Simulation summary

formula; space group; case; experiment; method; remark; result
BaCuZn3; Pm-3m; -; -; SG4; -; calculated energy gap 0.00 eV
tetragonal GaSc₅Te₄; I4/m; under 2 GPa pressure; -; r²SCAN; -; D(E) averaged from about 0.2 eV below to about 0.2 eV above E_F 0.469 states/eV per atom
monoclinic Au₂Pd₆Re; C2/m; ε_biax = +1% in the (010) plane, all other strains zero; -; r²SCAN; -; "D(E) averaged from about 0.2 eV below to about 0.2 eV above E_F 1.111 states/eV per atom; strain energy E_s 3.976 meV atom⁻¹; direction-averaged in-plane stress σ_ip (positive for tension) 3.975 GPa"
Mg5VO6; C2/m; -; -; r²SCAN; -; "a-axis lattice constant 5.168 Å; b 8.955 Å; cell length c 5.166 Å; ρ 3.955 g/cc; mean nearest-neighbour (NN) spacing 2.085 Å; conventional unit-cell parameter β 109.5 degrees"
rhombohedral Cd₂Hg₅S₄Se₃; R3m; -; -; PET-OMat-S (machine-learned potential); -; "arithmetic mean of the Voigt and Reuss shear moduli 15.77 GPa; VRH Young's modulus 42.48 GPa; elastic stiffness constant C11 72.52 GPa; elastic stiffness constant C12 34.68 GPa; elastic stiffness constant C13 30.77 GPa; elastic stiffness constant C33 77.97 GPa"
tetragonal CdP₂Si; I4̄2d; -; band gap 2.2 eV (chalcopyrite, 0 K); GW (G0W0 from r2SCAN); -; calculated energy gap 2.03 eV
trigonal PdPt₂Se₆; P3̄1m; sheared by +2.25% between the [112̄0] and [11̄00] axes; -; PBEsol+DMFT; -; "largest screened d-shell local moment in the paramagnetic phase 0.061 μ_B; highest instantaneous on-site magnetic moment of the d electrons 0.944 μ_B; mass enhancement m*/m 1.029"
tetragonal Sb₂U; P4/nmm; -; formation enthalpy -41.5 kcal/mol (298.15 K); GGA-PBEsol; -; heat of formation -0.20 eV per atom
rhombohedral Cd₂Hg₂Se₃Te; R3m; -; -; PET-OMat-S (machine-learned potential); -; lowest zone-center optical phonon frequency (negative if imaginary) 16.94 cm^-1
Sn4S5Se2Te; P3m1; -0.75% uniaxial strain along [11-20]; -; r2SCAN+D3(BJ); -; "D(E) averaged from about 0.4 eV below to about 0.4 eV above E_F 0.139 states/eV per atom; strain energy E_s 0.490 meV atom⁻¹; tension-positive uniaxial stress -0.762 GPa"
TlUF6; R-3; -; -; HISS; doubtful: the k-points may have missed a band edge, or a crossing of bands; calculated energy gap 6.10 eV
C10H3Br2Cl2IN2; P1; at 1 GPa; -; HISS; -; calculated energy gap 4.32 eV
tetragonal GeNa₆O₈S; I4₁/amd; -; -; r²SCAN; -; CBM effective mass 0.53 m₀
monoclinic HfS₆Se₂Sn₃; C2; -; -; GGA-PBEsol; -; heat of formation -0.64 eV per atom
monoclinic GeIr₄Si₃Zr₄; Pm; -; -; PET-OMat-S (machine-learned potential); -; volume per atom 16.4 Å3/atom
CdNbO3; R-3; -; -; MACE-MPA-0 (machine-learned potential); -; "elastic stiffness constant C11 119.6 GPa; elastic stiffness constant C12 71.91 GPa; elastic stiffness constant C13 40.94 GPa; elastic stiffness constant C33 68.07 GPa; elastic stiffness constant C44 -29.90 GPa"